Simulation summary

1. PbCl2-type cadmium fluoride, ε_biax = +3% in the (010) plane, all other strains zero: r2SCAN electron band mass 0.37 m0; vs measured: unstrained CdF2 (Fm-3m): electron mass = 0.4 m_e